Calculated properties

aq. H2O2 oxidation of Al(OH)2(H2O)-SbH2 (Al-Sb bond, AlSb cluster model), 3 additional explicit water molecules, 1 M etchant, stepwise oxidation by LC-ωPBE-D3(BJ)/SMD//B3LYP-D4 (remark: this method missed its lab check; includes the metal's uptake of water; the metal may hold too few waters) -> Gibbs energy of the product complex relative to the separated reactants (25 °C) -429.9 kJ/mol
rock salt-type AlN:Er (8.33% of cations), stress-free, Al44Er4N48 SQS supercell, one configuration by HSE06 on r2SCAN+rVV10 geometries (remark: this method missed its lab check; 4f levels left out) -> calculated band gap (counting any defect levels) 4.15 eV
reaction RuO4(g) + 1/3 (CH3)3CNH2(g) → Ru(s) + 4/3 CO2(g) + 1/3 NH3(g) + 4/3 H2O(g) by optB88-vdW//rev-vdW-DF2 (remark: this method missed its lab check, putting depositions too far uphill) -> electronic reaction energy -4.46 eV, reaction free energy with each gas at 1 bar (200 °C) -5.63 eV, reaction free energy with each gas at 1 bar (300 °C) -5.88 eV, reaction free energy with each gas at 1 bar (400 °C) -6.12 eV
Ir(111), with a quarter layer of O in fcc hollows (2×2), surface Ir atom (bonded to 9 Ir, and to O of the adsorbate; 1.2 Å below the adsorbate-free surface's top heavy atom; one of 2 alike) beside reacted CF3COOH (split into C2F3O2 (on Ir) and H (on O)), coverage 0.98 per nm² by PBEsol ΔSCF on r2SCAN+rVV10 geometries (remark: its lab check passed, but had no case like this; other products may be lower) -> core-level Ir 4f7/2 binding energy (from the Fermi level, calibrated to one measured line) 60.60 eV, core-level Ir 4f7/2 binding-energy shift (relative to the substrate's own line) -0.21 eV
gaseous RuO, name: ruthenium monoxide by PBE0-D3(BJ)//ωB97X-D3(BJ) (remark: the triplet is spin-contaminated, so the true gap may differ much) -> electronic energy of the triplet relative to the quintet 0.58 eV
am-Ga2O3, Ga atom (bonded to 5 O; 3.48 Å from the defect) at an O vacancy holding one H (charge -1; as H on metal; the missing O was bonded to 3 Ga; nearest metals Ga at 1.1 Å, Ga at 1.6 Å, Ga at 2.5 Å, Ga at 3.1 Å and Ga at 3.4 Å) by LAK on r2SCAN geometries (remark: such values missed their lab check; a learned potential made the glass; metals trap two of the electrons, and in HSE06 such forms are almost never as stable as charge +1) -> quadrupole coupling C_Q of ⁷¹Ga 13.9 MHz
gaseous Mo(CO)5(OH2)⁺, cation of: aquapentacarbonylmolybdenum by ωB97M-V//ωB97X-D3(BJ) -> ground-state spin multiplicity 2
organosilicate glass (SiCOH) with one methyl group to each Si (modelled as Si22C22O33H66), reaction Si-CH3 + HCl → Si-Cl + CH4 of one molecule with one Si-CH3 bond, at one 1.85 Å bond picked for a low product, with the attacked Si bonded to 2 O and 2 C, and the leaving C to 3 H and 1 Si at angles of 110°, 111° and 112° to the bond by transition-state theory on r2SCAN+rVV10 (remark: not checked against measurements; the glass is a bond-switching model; no tunnelling or back reaction) -> log10 of the prefactor in s⁻¹ (including the zero-point term, 25 °C) 12.4, log10 of the rate constant in s⁻¹ (once the molecule is beside the bond, 400 °C) 2.0, log10 of the rate per bond in s⁻¹ (in equilibrium with the gas at 1 bar, 400 °C) -5.4, log10 of the prefactor in s⁻¹ (including the zero-point term, 400 °C) 12.3, log10 of the rate constant in s⁻¹ (once the molecule is beside the bond, 900 °C) 6.3, log10 of the rate per bond in s⁻¹ (in equilibrium with the gas at 1 bar, 900 °C) -0.7
the aqueous oxidation of the Ga-As bond of Ga(OH)2(H2O)-AsH2 (a cluster model of GaAs) by H2O2, 2 further explicit waters, etchant at 1 mol/L, multistep oxidation by ωB97M-V/SMD//B3LYP-D4 (remark: this method missed its lab check; B3LYP-D4 and ωB97M-V disagree, so the saddle may be misplaced; probably too high, as this functional overestimates saddles with a long O-O bond; the metal has fewer neighbors than in many solids, so may react far more easily than its film; the metal may hold too few waters; ωB97M-V's barriers on metals are below measured ones) -> Gibbs energy barrier at 25 °C (largest rise from the reactants or any minimum reached first) 110.2 kJ/mol, log10 of the Eyring rate per bond in s⁻¹ (25 °C, 1 mol/L of etchant) -6.5
F⁻-induced Si–O bond scission in the SiO2 model cluster Si(OH)3-OSiH3 in water, 1 further explicit water, etchant at 1 mol/L, associative path by ωB97M-V/SMD//B3LYP-D4 (remark: this method missed its lab check; the change with temperature is unreliable; with so few waters the separated reactants lie too high, so the etchant seems too reactive) -> Gibbs energy barrier at 80 °C (largest rise from the reactants or any minimum reached first) 40.6 kJ/mol, log10 of the Eyring rate per bond in s⁻¹ (80 °C, 1 mol/L of etchant) 6.9
Cl⁻ production by DEA to gas-phase ScCl2I with ScClI as the neutral fragment by r2SCAN-D4//ωB97X-D3(BJ) (remark: not checked against measurements) -> thermochemical threshold energy at 0 K 1.63 eV
gas-phase dissociation AlBr3(SMe2) → AlBr3 + Me2S by B2GP-PLYP-D3(BJ)//ωB97X-D3(BJ) (remark: not checked against measurements) -> bond dissociation energy at 0 K 1.31 eV